Calculated properties

rev-vdW-DF2 run on trigonal SnV2S4Se2 in P3m1, #156 finished: formation energy per atom = -0.6 eV per atom
optPBE-vdW run on rhombohedral Sn6NiCo in R-3, #148 finished: formation energy per atom = 0.0 eV per atom